Calculated properties

monoclinic Mg2Cd2STe3 in Cm (-2.4% equibiaxial strain in (001)) was studied in GGA-PBEsol, where its atomic volume equals 30.3 Å³/atom.
Within PET-OMat-S (machine-learned potential), Li2InGaSe4 in I-4 (+3% uniaxial strain along [001]) is found to have an atomic volume of 25.7 Å³/atom.
Within GGA-PBEsol, AuCuIn2Te4 in I-42m is found to have an atomic volume of 31.0 Å³/atom.
rhombohedral YBiSbInO6 in R3 (under 2 GPa pressure) was studied in r²SCAN, where its atomic volume equals 15.4 Å³/atom.